{"formula": "GaZr4C2", "sg": "Cmcm, #63", "case": "neutral V_Ga defect, relative to the pure elements, supercell of 42 atoms", "xc": "PET-OMat-S (machine-learned potential)", "ΔE_f [eV]": 2.22}
{"formula": "Ge2BiGaTe5", "sg": "R3m, #160", "case": "neutral V_Bi defect, relative to the pure elements, supercell of 36 atoms", "xc": "r2SCAN meta-GGA", "remark": "doubtful: it includes the strain energy of another functional's geometry", "ΔE_f [eV]": 1.21}
{"formula": "Zr4GeP2", "sg": "P21/m, #11", "case": "neutral V_Zr defect (next to 2 Ge and 2 P), relative to the pure elements, supercell of 28 atoms", "xc": "optB88-vdW", "remark": "doubtful: it includes the strain energy of another functional's geometry", "ΔE_f [eV]": 2.81}
{"formula": "Mg2LaAg", "sg": "F-43m", "case": "neutral Ag vacancy, 64-atom cell, from the pure elements", "xc": "r2SCAN meta-GGA", "ΔE_f [eV]": 1.42}
{"formula": "Ba2Au3Sn4Ge", "sg": "P-4m2", "case": "neutral Sn vacancy (site 1 of 3), 30-atom cell, from the pure elements", "xc": "AM05", "remark": "doubtful: it includes the strain energy of another functional's geometry", "ΔE_f [eV]": 1.41}
{"formula": "YLa2Sb2", "sg": "P4/mbm, #127", "case": "neutral V_La defect, relative to the pure elements, supercell of 30 atoms", "xc": "PET-MAD-S 1.6 (machine-learned potential)", "ΔE_f [eV]": 2.38}
{"formula": "BiIn2Pt9", "sg": "P4/mmm, #123", "case": "neutral V_Pt defect (site 2 of 4), relative to the pure elements, supercell of 24 atoms", "xc": "r²SCAN+SOC", "remark": "doubtful: it includes the strain energy of another functional's geometry", "ΔE_f [eV]": 0.82}
{"formula": "Sn4S3Se3Te2", "sg": "Pm, #6", "case": "neutral Sn_Te defect (site 2 of 2), relative to the pure elements, supercell of 24 atoms", "xc": "MACE-MPA-0 (machine-learned potential)", "remark": "doubtful: it includes the strain energy of another functional's geometry", "ΔE_f [eV]": 0.28}
{"formula": "Sn2Cd2Rb3Cs", "sg": "Pm, #6", "case": "neutral V_Sn defect (8-fold site), relative to the pure elements, supercell of 32 atoms", "xc": "r²SCAN+D3(BJ)-ATM", "remark": "doubtful", "ΔE_f [eV]": 1.93}
{"formula": "Pd5Au2Cu", "sg": "I4/mmm", "case": "neutral Cu-on-Au antisite, 32-atom cell, from the pure elements", "xc": "r²SCAN+SOC", "remark": "doubtful: it includes the strain energy of another functional's geometry", "ΔE_f [eV]": 0.18}
{"formula": "Al5CoCr", "sg": "P4/mmm, #123", "case": "neutral V_Al defect (11-fold site), relative to the pure elements, supercell of 28 atoms", "xc": "WC", "remark": "doubtful: it includes the strain energy of another functional's geometry", "ΔE_f [eV]": 2.04}
{"formula": "Al2In5As4Sb3", "sg": "Cm, #8", "case": "neutral V_Al defect (next to 3 As and 1 Sb), relative to the pure elements, supercell of 28 atoms", "xc": "vdW-DF2", "remark": "doubtful: it includes the strain energy of another functional's geometry", "ΔE_f [eV]": 2.08}
{"formula": "TaWMoP3", "sg": "Pmm2", "case": "neutral W vacancy (site 1 of 2), 48-atom cell, from the pure elements", "xc": "SevenNet-l3i5 (machine-learned potential)", "ΔE_f [eV]": 1.06}
{"formula": "CaPdCd", "sg": "Pnma", "case": "neutral Pd-on-Cd antisite, 24-atom cell, from the pure elements", "xc": "r²SCAN+D3(BJ)", "ΔE_f [eV]": 0.09}
{"formula": "Ni4Pt5Fe4", "sg": "P-1, #2", "case": "neutral V_Fe defect, relative to the pure elements, supercell of 26 atoms", "xc": "DFT (PBEsol)", "ΔE_f [eV]": 1.56}
{"formula": "Co2FeHf3", "sg": "P-3m1, #164", "case": "neutral V_Co defect (site 3 of 3), relative to the pure elements, supercell of 36 atoms", "xc": "DFT (PBEsol)", "ΔE_f [eV]": 1.24}